Calculations on the gas-phase dissociation RhMeF → RhMe + F with PBE0-D3(BJ)//ωB97X-D3(BJ) (remark: not checked against measurements; a ground state's spin is unsure) yield a D_0 of 3.72 eV. With B2GP-PLYP-D3(BJ)//ωB97X-D3(BJ), we obtain for the gas-phase dissociation SnMe2Cl2 → SnMe2Cl + Cl (remark: not checked against measurements) a D_0 of 4.01 eV. Calculations on the gas-phase dissociation Mo(PhEt)(CO)3 → Mo(CO)3 + PhEt (PhEt: ethylbenzene) with r2SCAN-D4//ωB97X-D3(BJ) (remark: not checked against measurements) yield a D_0 of 2.63 eV. With ωB97M-V//ωB97X-D3(BJ), we obtain for the unimolecular decomposition of COS(g) to CO(g) and S(g) (remark: not checked against measurements) a D_0 of 3.20 eV. Calculations on the gas-phase dissociation MoO(OH) → MoO + OH with PBE0-D3(BJ)//ωB97X-D3(BJ) (remark: not checked against measurements) yield a D_0 of 4.82 eV. With B2GP-PLYP-D3(BJ)//ωB97X-D3(BJ), we obtain for the Y(NH<sub>2</sub>)<sub>2</sub> + NH<sub>2</sub> dissociation channel of the isolated Y(NH<sub>2</sub>)<sub>3</sub> molecule (remark: not checked against measurements) a D_0 of 4.13 eV. With r2SCAN-D4//ωB97X-D3(BJ), we obtain for gas-phase Mo(CO)5(OH2) fragmentation yielding Mo(CO)5 and H2O (remark: not checked against measurements) a D_0 of 0.82 eV. Calculations on the gas-phase dissociation IrMeCl2 → IrMeCl + Cl with PBE0-D3(BJ)//ωB97X-D3(BJ) (remark: not checked against measurements; a ground state's spin is unsure) yield a D_0 of 3.71 eV. With PBE0-D3(BJ)//ωB97X-D3(BJ), we obtain for the gas-phase dissociation MoO2MeCl → MoO2Cl + CH3 (remark: not checked against measurements) a D_0 of 2.95 eV. With CCSD(T)//ωB97X-D3(BJ), we obtain for the Ge(SH)<sub>2</sub> + SH dissociation channel of the isolated Ge(SH)<sub>3</sub> molecule (remark: not checked against measurements) a D_0 of 1.29 eV. With B2GP-PLYP-D3(BJ)//ωB97X-D3(BJ), we obtain for the gas-phase dissociation IrCp(NCMe) → Ir(NCMe) + Cp (NCMe: acetonitrile) (remark: not checked against measurements) a D_0 of 3.64 eV. With r2SCAN-D4//ωB97X-D3(BJ), we obtain for the gas-phase dissociation InH2(NHMe) → InH2 + NHMe (remark: not checked against measurements) a D_0 of 2.73 eV. Calculations on the gas-phase dissociation PO(OH)2 → PO(OH) + OH with PBE0-D3(BJ)//ωB97X-D3(BJ) (remark: not checked against measurements) yield a D_0 of 2.49 eV. With ωB97M-V//ωB97X-D3(BJ), we obtain for the gas-phase dissociation Hf(NMe2)3(OH) → Hf(NMe2)2(OH) + NMe2 (remark: not checked against measurements) a D_0 of 4.12 eV. Calculations on the gas-phase dissociation CH2SiMe3 → CH3Si(CH)(CH3)2 + H (parent molecule: trimethylsilylmethyl radical) with CCSD(T)//ωB97X-D3(BJ) (remark: not checked against measurements) yield a D_0 of 4.36 eV. With CCSD(T)//ωB97X-D3(BJ), we obtain for the Hf(SiH<sub>3</sub>)<sub>3</sub> + SiH<sub>3</sub> dissociation channel of the isolated Hf(SiH<sub>3</sub>)<sub>4</sub> molecule (remark: not checked against measurements) a D_0 of 2.62 eV.